Simulation summary

formula  system  functional  remark  result
amorphous HfO$_{2}$ with 6.7 OH/nm²  reaction CH3O3S* + H* → MeSO3H at a full inhibitor layer of methanesulfonic acid (bound by MeSO3H + OH* → CH3SO3* + H2O; 4.2 per nm²), surface cell area 1.19 nm²  transition-state theory on HSE06-D3(BJ)//r2SCAN+rVV10  r2SCAN+rVV10 missed its lab check on layers' densities and losses; a higher saddle may lie on the way; one patch of a glass that a learned potential made  Arrhenius activation energy of the forward reaction (250 °C) 1.30 eV; log10 of the rate constant of the forward reaction in s⁻¹ (250 °C) 1.5
amorphous Al2O3 with 7.2 OH per nm²  reaction C2H5O* + H* → EtOH at a full inhibitor layer of ethanol (bound by EtOH + OH* → C2H5O* + H2O; 5.4 per nm²), 1.11 nm² cell  transition-state theory on HSE06-D3(BJ)//r2SCAN+rVV10  r2SCAN+rVV10 missed its lab check on layers' densities and losses; one patch of a glass that a learned potential made; the slab has a lower form  Arrhenius activation energy of the forward reaction (250 °C) 0.26 eV; log10 of the rate constant of the forward reaction in s⁻¹ (250 °C) 10.4; log10 of the reverse rate constant in s⁻¹ (250 °C) 11.7; Arrhenius activation energy of desorption of the gaseous product (250 °C) 0.68 eV; log10 of the rate constant of desorption of the gaseous product in s⁻¹ (250 °C) 10.4
bare Mo(110)  reaction CH3S* → CH3* + S* at a full inhibitor layer of methanethiol (bound by MeSH → CH3S* + ½ H2; 7.8 per nm²), 1.54 nm² cell  transition-state theory on optB88-vdW//r2SCAN+rVV10  r2SCAN+rVV10 missed its lab check on layers' densities and losses  Arrhenius activation energy of the forward reaction (250 °C) 0.63 eV; log10 of the rate constant of the forward reaction in s⁻¹ (250 °C) 7.0; log10 of the forward rate per site in s⁻¹, ignoring the reverse reaction (250 °C) 7.0
amorphous SiO$_{2}$ with 4.1 OH/nm²  reaction CH3O3S* + H* → MeSO3H at a full inhibitor layer of methanesulfonic acid (bound by MeSO3H + OH* → CH3SO3* + H2O; 3.4 per nm²), surface cell area 1.45 nm²  transition-state theory on ωB97M-V//r2SCAN+rVV10  r2SCAN+rVV10 missed its lab check on layers' densities and losses; one patch of a glass that a learned potential made; the products lie above the transition state; the slab has a lower form  Arrhenius activation energy of the forward reaction (250 °C) 1.07 eV; log10 of the rate constant of the forward reaction in s⁻¹ (250 °C) 1.9
Cu$_{2}$O(100) with 5.6 bridging OH/nm² (model of native copper oxide)  reaction C4H9S* → C4H8 + SH* at a full inhibitor layer of butanethiol (bound by BuSH + OH* → C4H9S* + H2O; 5.6 per nm²), surface cell area 1.43 nm²  transition-state theory on rev-vdW-DF2//r2SCAN+rVV10  r2SCAN+rVV10 missed its lab check on layers' densities and losses  Arrhenius activation energy of the forward reaction (250 °C) 2.32 eV; log10 of the rate constant of the forward reaction in s⁻¹ (250 °C) -9.3; log10 of the reverse rate constant in s⁻¹ (250 °C) -4.3; Arrhenius activation energy of desorption of the gaseous product (250 °C) 0.33 eV; log10 of the rate constant of desorption of the gaseous product in s⁻¹ (250 °C) 12.6
β-phase Si$_{3}$N$_{4}$(0001) covered by 6.0 OH and 6.0 NH per nm²  reaction C4H12NOSi* + H* → C4H13NOSi at a full inhibitor layer of bis(dimethylamino)dimethylsilane (bound by SiMe2(NMe2)2 + H* → SiC4H12N* + C2H7N; 2.0 per nm²), surface cell area 1.50 nm²  transition-state theory on HSE06-D3(BJ)//r2SCAN+rVV10  r2SCAN+rVV10 missed its lab check on layers' densities and losses; the products lie above the transition state; the slab has a lower form  Arrhenius activation energy of the forward reaction (250 °C) 2.67 eV; log10 of the rate constant of the forward reaction in s⁻¹ (250 °C) -14.5